{"formula": "monoclinic Pt₈PdAl₂", "sg": "C2/m", "case": "(100) facet, 13.3 Å film", "xc": "HISS", "electron work function [eV]": 4.94}
{"formula": "hexagonal Zn₄Al₃", "sg": "P6₃/m", "case": "neutral aluminum-on-zinc antisite defect (Al(Zn)) (next to 3 Al and 9 Zn), 28-atom cell, Al-rich", "xc": "MS-PBEl", "remark": "doubtful: it includes the strain energy of another functional's geometry", "formation energy [eV]": 0.14}